YMg6Ca2 (P6/mmm), (10-10) slab, film 7.9 angstroms in thickness by HSEsol => WF 3.4 eV
Bi4SeTe5 (C2/m), (010) slab, film 8.7 angstroms in thickness by DFT-PBEsol => calculated minimum vertical band gap 0.162 eV
perovskite HfCaS3 by DFT (r2SCAN) => calculated bandgap energy 1.8 eV
Hg2Mg2Te3Se (Pm) by DFT (r2SCAN) => average nearest-neighbor distance around Te (CN = 4) 2.816 Å, average nearest-neighbor distance around Se (CN = 4) 2.645 Å
LaIrSn3, (100) film, about 10 Å thick (on the ordered crystal's own axes), with Ge for the outermost Sn by HSE12 => calculated bandgap energy 0.0 eV
Zn3Pd2Sc3 (P-62m), neutral interstitial Zn (Zn_{i}), 24-site supercell by DFT (r2SCAN) => displacement d_max of the most displaced host atom 0.274 Å
Mn3Sb, (111) film, about 9 Å thick, with Fe for the outermost Mn by DFT-PBEsol => ⟨d_NN⟩ 2.514 Å, geometric thickness (center to center of the outermost atoms) 6.957 Å, shortest interatomic distance between a substituted site and the remainder of the film 2.507 Å
Ti5Mo (P-1) by DFT-PBEsol => average DOS within approximately ±0.4 eV of the Fermi level 1.296 states/eV per atom
Cu3Ni2Pt (Pm) by MACE-MPA-0 (machine-learned potential) => average volume per atom 12 Å3/atom
Co3Fe2Ge (P-3m1), neutral Co vacancy (V_{Co}) (next to 5 Fe and 3 Ge), 36-site supercell by GAM (remark: doubtful) => average DOS within approximately ±0.4 eV of the Fermi level 0.483 states/eV per atom, DOS spin polarization near E_F -38.68 %
GaBiO4 (Cmmm), (100) surface, 9.9 Å film by HSE12 => ionization potential 8.0 eV
SrS2O6 (R3), sheet, 2-layer stack by N12-SX (remark: doubtful: the cells may differ in a second way, such as a distortion that only some of them made, so their differences needn't come from the stated change) => calculated bandgap energy 7.5 eV
Ga2FeSe4 (I-42m) by PBEsol+DMFT => largest long-lived d-shell local moment in the paramagnetic state 3.272 Bohr magnetons, largest instantaneous d-shell magnetic moment 3.351 Bohr magnetons
In7TaPd8 (I4mm), close dopant pair by DFT-PBEsol (remark: doubtful) => pair binding energy (negative = bound) -0.191 eV
Ni3Ru4Mo (Pmm2), substitutional Co impurity at the Ru site (Co_{Ru}) (next to 4 Mo, 4 Ni and 4 Ru), substitution level 1/16 by rev-vdW-DF2 (remark: doubtful: it includes the strain energy of another functional's geometry) => substitutional energy 0.1 eV
AlGa3P3Sb (R3m), (11-20) slab, film 7.9 angstroms in thickness by sX-LDA => calculated minimum vertical band gap 1.609 eV
Pt2RuSc3 (P-3m1), (10-10) slab, film 3.9 angstroms in thickness by hybrid DFT (HSE06) => average DOS within approximately ±0.2 eV of the Fermi level 0.410 states/eV per atom
Ru2CoNi3 (P3m1) by PBEsol+SOC => average DOS within approximately ±0.2 eV of the Fermi level 1.540 states/eV per atom, largest single-site spin moment (m_max) 1.454 Bohr magnetons, maximum absolute m_orb over all atomic sites 0.072 Bohr magnetons
Rb4FrH5 (Immm), substitutional O impurity at the H site (O_{H}) (site 1 of 3), substitution level 1/15 by hybrid DFT (HSE06) => calculated largest E_g near the Fermi energy 1.973 eV, calculated HOMO-LUMO energy gap ΔE_HL 1.714 eV, total magnetic moment per cell 1 Bohr magnetons, largest single-site spin moment (m_max) 0.913 Bohr magnetons
thortveitite-type In2Si2O7 by DD-PBE0 => calculated largest E_g near the Fermi energy 6.061 eV, calculated HOMO-LUMO energy gap ΔE_HL 6.061 eV
Sr2PdZn3Ga4 (C222), Sn substituting for Zn (5-fold site), 1 in 9 by DFT (r2SCAN) => substitutional energy 0.0 eV
La2Ru2Zn (C2/m), neutral La-on-Ru antisite, 30-atom cell, from the pure elements by PET-MAD-S 1.6 (machine-learned potential) => formation enthalpy 0.4 eV
beta1-AlCu3 (Fm-3m), substitutional Ag impurity at the Al site (Ag_{Al}), substitution level 1/8 by DFT (r2SCAN) (remark: doubtful) => substitutional energy 1.3 eV
MgZn2N2 (P-3m1), (10-11) surface, 12.8 Å film by hybrid DFT (HSE06) => calculated minimum vertical band gap 1.286 eV
Fe6MgGe4 (R-3m), (0001) slab, film 6.5 angstroms in thickness by DFT (r2SCAN) (remark: doubtful) => average DOS within approximately ±0.2 eV of the Fermi level 0.712 states/eV per atom, DOS spin polarization near E_F -20.95 %
Mo4SSe5Te2 (P1), neutral Se vacancy (V_{Se}) (site 3 of 5), 24 atoms per supercell, pure elements as reference by PET-OMat-S (machine-learned potential) (remark: doubtful: it includes the strain energy of another functional's geometry) => formation enthalpy 3.0 eV
BaNiSiGe (Pm) by hybrid DFT (HSE06) => average volume per atom 21 Å3/atom
CdSr2As2 (Cmc2_1), neutral Sr vacancy (V_{Sr}) (5-fold site), 30 atoms per supercell, pure elements as reference by PET-OMat-S+D3(BJ) (machine-learned potential) => formation enthalpy 4.5 eV
NiCoB (Fdd2), (010) slab, film 9.2 angstroms in thickness by DFT (LDA) => WF 5.6 eV
W2IrPt (P4/mmm), (110) surface, 9.6 Å film by r²SCAN+rVV10+SOC (remark: doubtful) => average DOS within approximately ±0.2 eV of the Fermi level 0.712 states/eV per atom
TiWHf2O8 (Pm), substitutional N impurity at the O site (N_{O}) (site 6 of 8), substitution level 1/16 by DFT (r2SCAN) => largest single-site spin moment (m_max) 0.608 Bohr magnetons
W2Ca2N5 (C2/m), (001) slab, film 22.8 angstroms in thickness by vdW-DF3-opt2 (remark: doubtful: it includes the strain energy of another functional's geometry) => surface energy σ 0.9 J/m²